Calculated properties

Calculations on the reaction Hf(MeCp)2Me(OMe) → Hf(MeCp)2(OMe)* + Me* (Hf(MeCp)2Me(OMe) = methoxo(methyl)bis(methylcyclopentadienyl)hafnium) on amorphous HfO2 with 6.7 OH/nm² (1.19 nm² cell) with rev-vdW-DF2//r2SCAN+rVV10 (remark: r2SCAN+rVV10 missed its lab check on barriers; a lower path may exist; one patch of a glass that a learned potential made; other bonds change too) yield an activation barrier from the adsorbed state of 1.70 eV and a transition-state energy relative to the separated reactants of 0.39 eV. Calculations on the reaction SiH3CH3(g) → SiH2CH3* + H* (dissociative adsorption) at neighbouring atoms of two dimers in one row (bare Ge and bare Ge) on clean Ge(001)-(2×1) (2.56 nm² cell) with r2SCAN+rVV10 (remark: this method missed its lab check on barriers) yield an activation energy from the adsorbed state of 0.63 eV, a transition-state energy relative to the separated reactants of 0.15 eV, an activation energy of the reverse reaction of 1.59 eV and an effective energy barrier (largest climb from any state to any later state on the path) of 0.63 eV. Calculations on the etch step (*Si)2SiF2 + H2O(g) → (*Si)SiF2(OH) + *SiH (H2O breaking the Si-Si back bond; once the site has reacted with 1 HF) on Si(111), with one H on each top Si atom (1.15 nm² cell) with rev-vdW-DF2//r2SCAN+rVV10 (remark: r2SCAN+rVV10 missed its lab check on barriers) yield an activation energy from the adsorbed state of 1.17 eV, a transition-state energy relative to the separated reactants of 0.97 eV, an activation energy of the reverse reaction of 1.61 eV and an overall activation barrier (maximum energy increase from any state to a subsequent one) of 1.17 eV. With HSE06-D3(BJ)//r2SCAN+rVV10, we obtain for the reaction N-H* + Ru(acac)3 → N-Ru(acac)2* + Hacac (Ru(acac)3 = tris(acetylacetonato)ruthenium) at a full inhibitor layer of acetic acid (bound by AcOH + NH2* → C2H3O2* + NH3; 4.3 per nm²) on a-Si3N4 with 4.3 NH2/nm² and 4.3 NH/nm² (1.16 nm² cell) (remark: not checked against measurements; crowded by its periodic images; from a constrained structure, not a true saddle; its edge-sharing tetrahedra may be unusually reactive; one patch of a glass that a learned potential made; the slab has a lower form) an activation barrier from the adsorbed state of 4.28 eV. With rev-vdW-DF2//r2SCAN+rVV10, we obtain for the reaction SiH3* → SiH2* + H* (decomposition of an adsorbed fragment; the group's H moves to a surface Si atom that is three or more bonds from its site, and its Si atom bonds to a surface Si atom that is bonded to its site) at the two atoms of one dimer (Si-SiH3 and Si-H) on otherwise clean Si(001)-2×1, with one C atom in the nearest like top site that isn't bonded to the site (2.36 nm² cell) (remark: r2SCAN+rVV10 missed its lab check on barriers; a bare dimer is flat rather than buckled in some state; a lower path may exist; a spin crossing wasn't calculated; a structure isn't fully relaxed; its electronic state is in doubt) an Ea of 1.08 eV. With RPBE//r2SCAN+rVV10, we obtain for the reaction OctPO3H2 → C8H18O3P* + H* (by C-H scission; OctPO3H2 = octylphosphonic acid) on clean W(110) (1.48 nm² cell) (remark: r2SCAN+rVV10 missed its lab check on barriers; crowded by its periodic images) an activation barrier from the adsorbed state of 0.99 eV and a transition-state energy relative to the separated reactants of 0.88 eV. Calculations on the reaction SiMe3(NMe2) → C5H14NSi* + H* (by C-H scission; SiMe3(NMe2) = (dimethylamino)trimethylsilane) on bare Ru(0001) (1.01 nm² cell) with optB88-vdW//r2SCAN+rVV10 (remark: r2SCAN+rVV10 missed its lab check on barriers) yield an activation barrier from the adsorbed state of 0.47 eV and a transition-state energy relative to the separated reactants of -0.69 eV. Calculations on the reaction CH3* + H* → CH4(g) (recombinative desorption) at two neighbouring top atoms (In-CH3 and Ga-H) on GaN(0001) surface with spectator H adatoms away from the reaction site (H on three top atoms in four, 1.05 nm² cell) with RPBE//r2SCAN+rVV10 (remark: r2SCAN+rVV10 missed its lab check on barriers) yield an Ea of 2.45 eV and a reverse barrier height with respect to the products in their adsorbed state of 1.72 eV. With r2SCAN+rVV10, we obtain for the reaction OH* + pyrrole → NC4H4* + H2O on methylated amorphous SiO2 with 2.8 Si-CH3/nm² and 1.4 OH/nm² (model of SiOCH) (1.45 nm² cell) (remark: this method missed its lab check on barriers; one patch of a glass that a learned potential made; the slab may have a lower form) an activation barrier from the adsorbed state of 2.01 eV and a transition-state energy relative to the separated reactants of 1.31 eV. With rev-vdW-DF2 on r2SCAN+rVV10 geometries, we obtain for the reaction Si-O + H2 → Si-H + H-O of one molecule with one Si-O bond in organosilicate glass (SiCOH) with CH3/Si = 2/3 (Si27C18O45H54 model) (at the bond with the lowest transition state found) (remark: barely checked against measurements; the glass is a bond-switching model; probably about 0.2 eV too low, to judge by coupled cluster on molecules) an activation energy relative to the molecule's lowest-energy state next to the bond of 2.28 eV. Calculations on the reaction Si2H6 → SiH2(SiH3)* + H* (opening one of the surface's Si-Ge bonds) on Si0.5Ge0.5(100)-(2×1), with one Cl on each dimer atom (1.22 nm² cell) with optB88-vdW//r2SCAN+rVV10 (remark: r2SCAN+rVV10 missed its lab check on barriers; a lower path may exist; a lower, reacted state exists; one random arrangement of the alloy) yield an activation barrier from the adsorbed state of 1.75 eV. With r2SCAN+rVV10, we obtain for the reaction hexyne → C6H10* (in which its C bonds to the surface's O; hexyne = 3-hexyne) on amorphous MoO3 with 4.1 OH per nm² (a model of molybdenum's native oxide) (1.46 nm² cell) (remark: this method missed its lab check on barriers; one patch of a glass that a learned potential made; the path was followed in a higher electronic state) an activation barrier from the adsorbed state of 1.14 eV and a transition-state energy relative to the separated reactants of 0.55 eV. Calculations on the etch step *IrCl3 + *Cl → IrCl4(g) (the Ir is an adatom, and takes Cl from the terrace) on Ir(111) with its terrace covered by 1.0 Cl per nm² (1.02 nm² cell) with r2SCAN+rVV10 (remark: not checked against measurements) yield an Ea of 0.58 eV and an energy barrier of the back reaction from the adsorbed products of 0.67 eV. With optB88-vdW//r2SCAN+rVV10, we obtain for the reaction Mo(PhEt)2 → Mo(PhEt)* + PhEt* (Mo(PhEt)2 = bis(ethylbenzene)molybdenum) at a full inhibitor layer of butanal (bound by butanal → C4H7O* + ½ H2; 5.6 per nm²) on bare TiN(100) surface (1.78 nm² cell) (remark: not checked against measurements; a structure isn't fully relaxed; a surface atom is drawn up, over an unknown barrier; from a constrained structure, not a true saddle; its electronic state is in doubt; the inhibitors move aside, over an unknown barrier) an activation barrier from the adsorbed state of 8.14 eV. Calculations on the reaction OH* + EtSH → SEt* + H2O (surface group's replacement) on hydroxylated h-La2O3(0001) with 10.0 OH/nm² (1.20 nm² cell) with HSE06-D3(BJ)//r2SCAN+rVV10 (remark: not checked against measurements; a barrierless path may exist; a higher saddle may lie on the way; a lower path may exist; the product isn't quite the equation's; the saddle covers only a later part of the step) yield an activation barrier relative to an intermediate of 0.07 eV, a transition-state energy relative to the separated reactants of -1.01 eV, an activation energy of the reverse reaction starting from an intermediate of 0.07 eV and an effective energy barrier including the desorption step (largest climb from any state to any later state) of 0.60 eV. Calculations on the reaction Ge2H6(g) → GeH3* + GeH3* (dissociative adsorption) at the two atoms of one dimer (bare Si and bare Si) on H-precovered Si(001)-(2×1), reaction site excepted, with one Sb atom in the subsurface directly under the site (2.36 nm² cell) with r2SCAN+rVV10 (remark: this method missed its lab check on barriers) yield an activation energy from the adsorbed state of 0.62 eV, a transition-state energy relative to the separated reactants of 0.21 eV, an activation energy of the reverse reaction of 1.91 eV and an effective energy barrier (largest climb from any state to any later state on the path) of 0.62 eV. With PBE0-D3(BJ) on r2SCAN+rVV10 geometries, we obtain for the reaction Si-Si + H2O → Si-OH + H-Si of one molecule with one Si-Si bond in silicon (amorphous, hydrogenated, 10 at.% H, cell formula H12Si108) (at one 2.35 Å bond picked as typical, with the attacked Si bonded to 4 Si, and the leaving Si to 4 Si at angles of 98°, 100° and 102° to the bond) (remark: barely checked against measurements; a learned potential made the glass; other bonds change too; probably about 0.2 eV too low, to judge by coupled cluster on molecules; the highest of 3 saddles) an activation energy relative to the molecule's lowest-energy state next to the bond of 1.07 eV. With rev-vdW-DF2//r2SCAN+rVV10, we obtain for the reaction OH* + BuSH → SBu* + H2O (BuSH = butanethiol) on NH2/OH/NH-terminated amorphous Si2N2O (1.7, 3.4 and 3.4 groups/nm², respectively) (1.18 nm² cell) (remark: r2SCAN+rVV10 missed its lab check on barriers; its edge-sharing tetrahedra may be unusually reactive; one patch of a glass that a learned potential made; the slab has a lower form) an activation barrier from the adsorbed state of 1.44 eV and a transition-state energy relative to the separated reactants of 0.77 eV. Calculations on the ligand transfer F* + HCl → Cl* + HF, which hands Cl to a top Zr atom (originally bonded to 6 F) on β-ZrF4(100) slab (1.54 nm² cell) with RPBE//r2SCAN+rVV10 (remark: r2SCAN+rVV10 missed its lab check on barriers; a barrierless path may exist) yield an activation energy from the adsorbed state of 0.34 eV, a transition-state energy relative to the separated reactants of 0.53 eV, an energy barrier of the back reaction from the adsorbed products of 0.09 eV and an overall activation barrier including product desorption (maximum energy increase from any state to a subsequent one) of 0.53 eV. With r2SCAN+rVV10, we obtain for the reaction O-H* + Mo(PhEt)2 → O-Mo(PhEt)(PhEt·H)* (Mo(PhEt)2 = bis(ethylbenzene)molybdenum) at a full inhibitor layer of bis(dimethylamino)dimethylsilane (bound by SiMe2(NMe2)2 + H* → SiC4H12N* + C2H7N; 1.8 per nm²), less one molecule per cell, on amorphous Al2O3 with 7.2 OH per nm² (1.11 nm² cell) (remark: not checked against measurements; an unconfirmed saddle; crowded by its periodic images; one patch of a glass that a learned potential made; the slab has a lower form) an activation barrier from the adsorbed state of 1.72 eV. Calculations on the etch step NF3(g) → F (on 1 In) + NF2 (on 1 P) (NF3 breaking its N-F bond) on bare InP(110) (1.47 nm² cell) with RPBE//r2SCAN+rVV10 (remark: not checked against measurements) yield an activation energy from the adsorbed state of 0.19 eV, a transition-state energy relative to the separated reactants of 0.36 eV, an activation energy of the reverse reaction of 1.86 eV and an overall activation barrier (maximum energy increase from any state to a subsequent one) of 0.36 eV. Calculations on the reaction NH3(g) + CH3* → NH2* + CH4(g) (exchange with a surface group; the molecule's H atom bonds to the surface group's C atom, and the rest of the molecule stays on the surface) at a surface Ga atom on Al0.25Ga0.75N(0001) surface with spectator H adatoms away from the reaction site (H on three top atoms in four, a neighbouring Ga bears H, 1.04 nm² cell) with ωB97M-V//r2SCAN+rVV10 (remark: not checked against measurements; one random arrangement of the alloy) yield an activation energy from the adsorbed state of 1.74 eV, a transition-state energy relative to the separated reactants of -0.35 eV and a reverse barrier height with respect to the products in their adsorbed state of 0.33 eV. With rev-vdW-DF2//r2SCAN+rVV10, we obtain for the ligand transfer F* + BCl3 → Cl* + BFCl2, which hands Cl to a top Hf atom (originally bonded to 6 F) on HfF4(100) (1.52 nm² cell) (remark: r2SCAN+rVV10 missed its lab check on barriers) an activation energy from the adsorbed state of 0.25 eV, a transition-state energy relative to the separated reactants of -0.13 eV, an energy barrier of the back reaction from the adsorbed products of 0.22 eV and an overall activation barrier including product desorption (maximum energy increase from any state to a subsequent one) of 0.25 eV. With rev-vdW-DF2//r2SCAN+rVV10, we obtain for the reaction Ta(NMe2)5 → Ta(NMe2)4* + NMe2* (with further changes of bonds; Ta(NMe2)5 = pentakis(dimethylamido)tantalum) on Cu native-oxide surrogate, Cu2O(100) with 5.6 bridging OH per square nanometer (1.43 nm² cell) (remark: r2SCAN+rVV10 missed its lab check on barriers; the saddle may be that of another motion) an activation barrier from the adsorbed state of 0.60 eV and a transition-state energy relative to the separated reactants of -0.24 eV.